| formula | symmetry | system | method | remark | effective mass of electrons [m_e] |
|---|---|---|---|---|---|
| Zr3Pd3GeSi2 | Imm2, no. 44 | - | GLLB-SC | doubtful | 0.57 |
| ThOHCl | R-3m, no. 166 | - | r2SCAN meta-GGA | doubtful | 3.87 |
| Bi2Sb4Se3Te6 | Cm, no. 8 | nanosheet, 2 layers thick | PBEsol+D3(BJ) | - | 0.09 |
| Ge3S2I2 | C2/m, no. 12 | nanosheet, 2 layers thick | r²SCAN+rVV10 | - | 0.15 |
| Pb8Se5STe2 | F222, no. 22 | - | EV93 | doubtful | 0.18 |
| CsK2Li3Se3O12 | Imm2, no. 44 | - | r²SCAN+D3(BJ)-ATM | - | 0.62 |
| Os2SiGe | P21, no. 4 | - | WC | doubtful | 1.38 |
| SrLaAgSe3 | P21/m, no. 11 | - | HISS+SOC | - | 0.46 |
| FrAsH | C2/m, no. 12 | - | HSEsol | - | 0.31 |
| Ba2As3P3 | Cm, no. 8 | - | r2SCAN meta-GGA | - | 0.38 |
| KRhSe2 | P-3m1, no. 164 | - | LAK | - | 0.38 |
| Ga2TeSe | P63mc | - | HSE06+D3 | - | 0.15 |
| Rb2PdCl3I | Amm2, no. 38 | - | r2SCAN meta-GGA | - | 0.91 |
| AgHgSCl | Pmma, no. 51 | - | r2SCAN meta-GGA | - | 0.36 |
| AuInTe2 | Pccm, no. 49 | - | HISS | - | 0.28 |
| MgCdZn2Te4 | P3m1, no. 156 | - | DFT-LDA | - | 0.08 |
| Sc4AlInN6 | Cmmm, no. 65 | - | LDA (VWN) | doubtful | 0.24 |
| H3OBr | R3m, no. 160 | nanosheet, 3 layers thick | HSEsol | - | 0.48 |
| TiSnPtS4Se2 | Cm | - | MS-PBEl | doubtful | 1.54 |
| RaAg2SnS4 | I222, no. 23 | - | r2SCAN meta-GGA | - | 0.31 |
| Ga2Al3PSb2As2 | C2, no. 5 | - | TASK | - | 0.21 |
| wurtz-stannite Ag2ZnSiS4 | - | - | r2SCAN meta-GGA | - | 0.23 |
| HfPt2S6 | R-3, no. 148 | nanosheet, 1L nanosheet | vdW-DF3-opt1 | - | 0.90 |
| RhSeI | P21/m, no. 11 | - | rev-vdW-DF2 | doubtful | 0.32 |